First-principles data

- amorphous In-Ga-Zn-O (In:Ga:Zn = 2:1:3), O atom (bonded to 2 In, 1 Ga and 1 Zn; 3.65 Å from the defect) at interstitial H (charge -1; as a hydroxyl; nearest metals Ga at 2.4 Å, Zn at 2.5 Å, Zn at 2.5 Å, In at 2.5 Å and Zn at 2.6 Å): r2SCAN (remark: such values missed their lab check; a learned potential made the glass; it may ionize in a larger cell; metals trap two of the electrons, and in HSE06 such forms are almost never as stable as charge +1; includes a lasting rearrangement of the glass) quadrupole coupling C_Q of ¹⁷O 2.73 MHz, field-gradient asymmetry η 0.86
- an isolated pair of neutral Ga and Rh atoms, lowest electronic state found, relative to the separate atoms: scalar-relativistic ωB97M-V (remark: not checked against measurements) interaction energy (0.7 Å apart) 624.5 eV, interaction energy (0.8 Å apart) 375.7 eV, interaction energy (0.9 Å apart) 234.4 eV, interaction energy (1 Å apart) 147.9 eV, interaction energy (1.1 Å apart) 93.42 eV, interaction energy (1.2 Å apart) 58.25 eV
- W((CH3)3CN)2(N(CH3)2) adsorbed on W(110): rev-vdW-DF2 net Bader charge on the adsorbate -0.77 e, work function change on adsorption (one adsorbate per 1.78 nm²) -1.03 eV, highest harmonic wavenumber of the adsorbate 3022 cm-1
- polar orthorhombic HfO₂ (Pca2₁, #29), Y-on-Hf substitution, N↑ − N↓ equivalent to 2 μB at q = +1 and 1 μB at q = 0: r2SCAN (remark: the same atoms are lower as another defect; one charge would lose its carrier to a band; such values missed their lab check) effective phonon energy (charge +1, along the +1/0 configuration coordinate) 20 meV, relaxation energy (charge 0, from the geometry of charge +1) 0.78 eV, Huang Rhys factor (charge 0, from the geometry of charge +1) 20, effective phonon energy (charge 0, along the +1/0 configuration coordinate) 29 meV, emission width at 0 K (electron capture at charge +1) 0.42 eV
- gaseous Nb(NEtMe)5: PBE0-D3(BJ) dipole moment 0.68 D, HOMO energy -5.42 eV, calculated HOMO-LUMO gap 4.76 eV, zero-point energy 1452.6 kJ/mol, standard entropy at 298 K 783 J/(mol K), harmonic wavenumber of the strongest infrared band 1020 cm-1
- amorphous In-Ga-Zn-O (In:Ga:Zn = 1:4:1), O atom (neighbours Ga at 1.87 Å (which has 3 O), Ga at 1.89 Å (4 O), In at 2.21 Å (5 O); 2.8 Å from the defect) at an O vacancy (charge +1; the missing O was bonded to 3 Ga; nearest metals Ga at 1.7 Å, Ga at 2.1 Å, Ga at 2.4 Å, Ga at 3.4 Å and In at 3.6 Å): LAK on r²SCAN geometries (remark: a learned potential made the glass; this form is never the stable one in HSE06) net s spin on the atom (in its PAW sphere) 0.005 electrons, net p spin on the atom (in its PAW sphere) 0.035 electrons
- bixbyite Y₂O₃, Siᵢ diffusion, path: the lowest for long-range travel, charge +4: PBEsol (remark: not checked against measurements) migration barrier 2.80 eV, migration volume (positive if pressure raises the barrier) -4.5 Å³, slope of the migration barrier with tensile biaxial strain in the (001) plane (minimum over orientations) -23 meV/%, slope of the migration barrier with tensile biaxial strain in the (001) plane (maximum over orientations) 83 meV/%, slope of the migration barrier with tensile strain under uniaxial stress along [110] (minimum over orientations) -52 meV/%, slope of the migration barrier with tensile strain under uniaxial stress along [110] (maximum over orientations) 84 meV/%
- amorphous In-Zn-O with In:Zn = 2:1, O atom (bonded to 2 In and 2 Zn; 3.69 Å from the defect) at an O vacancy (charge +2; the missing O was bonded to 3 In and 1 Zn; nearest metals Zn at 1.9 Å, In at 2.1 Å, In at 2.4 Å, In at 2.9 Å and In at 3.3 Å): LAK on r²SCAN geometries (remark: such values missed their lab check; a learned potential made the glass; includes a lasting rearrangement of the glass) quadrupole coupling C_Q of ¹⁷O 1.66 MHz
- *CFC(O)O → *CC(O)O + *F over Ir(111): RPBE//rev-vdW-DF2 (remark: not checked against measurements) reaction energy (each species adsorbed separately) -0.08 eV
- 4H-SiC(0001) that is otherwise covered with H, reaction PH2* → PH* + H* (decomposition of an adsorbed fragment; the group's H moves to a surface Si atom that is two bonds from its site) at two neighbouring top atoms (Si-PH2 and bare Si), 0.98 nm² simulation cell: transition-state theory on RPBE//r²SCAN+rVV10 (remark: r2SCAN+rVV10 missed its lab check on barriers) log10 of the rate constant of crossing the barrier in s⁻¹ (1100 °C) 11.7, log10 of the rate constant of crossing the barrier in s⁻¹ (1350 °C) 11.9, log10 of the rate constant of crossing the barrier in s⁻¹ (1600 °C) 12.0
- amorphous InGaZnO₄, Ga atom (with a share of the trapped electrons; neighbours O at 1.84, 1.88 and 1.96 Å; nearest metal Zn at 2.66 Å; 1.52 Å from the defect) at an O vacancy (charge 0; the missing O was bonded to 1 In, 1 Ga and 2 Zn; nearest metals Ga at 1.5 Å, Zn at 1.7 Å, In at 2.3 Å, Zn at 2.6 Å and Zn at 3.3 Å): LAK on r²SCAN geometries (remark: such values missed their lab check; a learned potential made the glass) quadrupole coupling C_Q of ⁷¹Ga 16.9 MHz, field-gradient asymmetry η 0.17
- nitrogen vacancy near the SiO₂/GaN(11̄00) interface, 0.5 Å deep in GaN, measured from interface 1: TASK (remark: one site in one model; shallow levels aren't counted; the defect moves or rebonds away from this site; includes a wider rearrangement of the stack) stable charge with the Fermi level at the VBM of GaN 3 e, stable charge with the Fermi level at the CBM of GaN -1 e
- N on O's site in amorphous Ga-Zn oxide (Ga:Zn = 2:1), at an O site originally bonded to Ga at 1.85 Å, Ga at 2.03 Å, Zn at 2.12 Å, Zn at 2.15 Å, Fermi level at the conduction band minimum, against ½N2 and ½O2: HSE06 (remark: a learned potential made the glass; not checked against measurements, and a related check on crystals missed; one site in one model) formation energy (charge -1) 3.23 eV
- Cl-for-Se substitution in suspended single-layer SnSe with puckered (phosphorene-like) structure: r²SCAN+rVV10 (remark: a shallow level, mostly set by the cell's size; depends on the cell's size; one charge is never the lowest in HSE06 (negative U); such values missed their lab check) transition level above valence band (+1/0) 1.13 eV, transition level below conduction band (+1/0) 0.26 eV, transition level relative to the vacuum level (+1/0) -3.52 eV
- atomic F on the Si-terminated NiSi2(111) surface, 2.0 F atoms/nm², most stable site: rev-vdW-DF2 height of F above the clean surface's top atoms 1.67 Å, distance from F to the nearest Si 1.63 Å, Bader charge of F -0.84 e
- gas-phase dissociative ionization e⁻ + Hdmae → dmae + H⁺ + 2 e⁻, parent molecule: 2-dimethylaminoethanol, dmae: 2-dimethylaminoethoxyl radical: PBE0-D3(BJ)//ωB97X-D3(BJ) thermochemical threshold energy at 0 K 17.81 eV
- zinc-blende GaAs, O interstitial, charge 0, atom: Ga with 1 O at 1.83 Å and 3 As at 2.42 to 2.43 Å, 1.8 Å from the defect: HSE06 ΔSCF on r²SCAN geometries (remark: such values missed their lab check, which had only other elements; one k-point can split like atoms by about 0.3 eV; it probably gave Ga-O's shift in GaAs the wrong sign) core-level Ga 2p binding-energy shift (relative to the perfect crystal) -0.23 eV
- interstitial Li in amorphous La₂Si₂O₇, midgap Fermi level: PBEsol on r²SCAN geometries (remark: not checked against measurements; a learned potential made the glass) most stable charge state 1 e
- CO₂ on Si(100)-(2×1) with each dimer atom capped by a single H, coverage 0.85 × 10¹⁴ cm⁻², molecular state: RPBE-D3//r²SCAN+rVV10 (remark: not checked against measurements; at best metastable, as a reacted form is lower in r2SCAN+rVV10) adsorption energy (negative if bound) -0.14 eV
- Cu(111) (clean surface), F atom (in F3Ge; bonded to Ge) of reacted GeF4 (split into F3Ge (on Cu) and F (on Cu)), surface concentration Γ = 1.14 nm⁻²: RPBE ΔSCF on r²SCAN+rVV10 geometries (remark: its lab check passed, but had no case like this; other products may be lower) core-level F 1s binding energy (from the Fermi level, calibrated to one measured line) 684.27 eV
- monoclinic ZrO2 (P21/c), Cl on O's site, charge -1, on the O site with 3 Zr at 2.05 to 2.16 Å, atom: O with 4 Zr at 2.06 to 2.28 Å, 4.4 Å from the defect: PBEsol ΔSCF on r²SCAN geometries (remark: such values missed their lab check; less sure, as charge may have moved towards the hole) core-level O 1s binding-energy shift (relative to the same site in the perfect crystal) 0.21 eV, core-level O 1s binding-energy shift (relative to the mean over O's sites in the perfect crystal) 0.44 eV
- decomposition of surface-bound SiClOH to SiOH* and Cl* on Ru/Si-terminated CsCl-type RuSi (110): RPBE//rev-vdW-DF2 (remark: not checked against measurements) reaction energy (each species adsorbed separately) 0.57 eV
- gaseous InMe2(CH2SiMe3), name: dimethyl(trimethylsilylmethyl)indium: binary-encounter-Bethe (BEB) theory on Hartree-Fock orbitals with an ωB97M-V threshold (remark: not checked against measurements) peak total electron-impact ionization cross section 24.7 Å², electron energy at the peak of the ionization cross section 72 eV
- an extra Hf atom in amorphous Ta36Si14N50, relaxed from the largest voids, mean over sites: r2SCAN (remark: a learned potential made the glass) Bader charge of Hf (at the easiest hop's saddle) 2.04 e, Bader volume of Hf (at the easiest hop's saddle) 12.9 Å³, magnetic moment of Hf (at the easiest hop's saddle) 0.0 μB, distance from Hf to its nearest atom (at the easiest hop's saddle) 2.04 Å
- InAl₇N₈ (Cm, #8), Si interstitial, ordered alloy: HSE06 (remark: a lower state may be missing; the guest may have taken a host atom's site; not converged with the cell's size; the host's gap may be too narrow; this method missed its lab check) transition level above valence band (+4/+2) 2.62 eV, transition level below conduction band (+4/+2) 1.93 eV
- amorphous SiO₂ surface with Si-CH₃ species at an areal density of 4.1 nm⁻², C atom (bonded to 3 H and O; C-O 1.43 Å; one of 2 alike) of intact adsorbed Hf(OMe)4, surface concentration Γ = 0.69 nm⁻²: HSE06 ΔSCF on r²SCAN+rVV10 geometries (remark: its lab check passed, but had no case like this; one small patch, and a learned potential made the glass) core-level C 1s binding energy (from the vacuum level of the adsorbate-free surface, calibrated to one measured line) 291.64 eV
- free-standing (111) slab of polar orthorhombic (Pca21) Hf₀.₅Zr₀.₅O₂ with 6 cation layers, 2 OH⁻ attached to the positive polar surface and 2 H⁺ to the negative one per 91 Å², 1×2 in-plane supercell, polar c axis, Hf planes alternating with Zr planes: r²SCAN on r²SCAN+rVV10 geometries (remark: not checked against measurements; sensitive to the arrangement of H) vacuum level at the polarization's positive face minus that at its negative face 0.64 eV
- the reaction CoCl2* + SiCl3* → CoCl* + SiCl4* on Co/Si-terminated CoSi(100): optB88-vdW//rev-vdW-DF2 (remark: this method puts whole depositions too far uphill) reaction energy (each species adsorbed separately) 1.63 eV
- L12 Al3Lu(111) with a flat, clean surface, 120 Å² surface cell: r2SCAN (remark: not checked against measurements) fraction of reflected electrons that keep their in-plane wavevector 1, fraction of electrons reflected into another band 0.31
- ion-pair production in the gas phase (e + GeBr₂I₂ → GeBr₂I⁺ + I⁻ + e): r²SCAN-D4//ωB97X-D3(BJ) (remark: not checked against measurements) thermochemical threshold energy at 0 K 7.26 eV
- host Al-O bond close to the interface of an amorphous Al₂O₃ film on amorphous In₃GaZn₂O₈, 0.0 Å into the amorphous Al2O3 from interface 1, total charge 0, reaction: among the atoms of Al-O + H2, a step that breaks In-O, In-O, Zn-O, O-Al, O-Al, Al-O and H-H and forms Ga-H, Ga-O, In-H, Zn-O, Zn-O, O-Al, O-H and Al-O: HISS + transition-state theory with a kT/h prefactor (remark: one path at one site in one model; a more direct path may be much lower; may include a change elsewhere in the stack; more than one step, with one saddle converged; not checked against measurements) log10 of the zero-point-corrected forward rate per second (at 125 °C) -21.2, log10 of the zero-point-corrected forward rate per second (at 400 °C) -7.0, log10 of the zero-point-corrected reverse rate per second (at 125 °C) -13.5, log10 of the zero-point-corrected reverse rate per second (at 400 °C) -2.5
- β-Si₃N₄(0001) surface terminated with 6.0 OH nm⁻² and 6.0 NH nm⁻², tetrakis(dimethylamido)hafnium adsorbed on a full inhibitor layer of bis(dimethylamino)dimethylsilane (bound by SiMe2(NMe2)2 + H* → SiC4H12N* + C2H7N; 2.0 per nm²), less one molecule per cell,, 1.50 nm² supercell, gas pressure 10 Pa: transition-state theory on r²SCAN+rVV10 (remark: not checked against measurements; the slab has a lower form; with estimated vibrations) log10 of the equilibrium fractional coverage by the intact molecule, ignoring reactions (250 °C) -4.9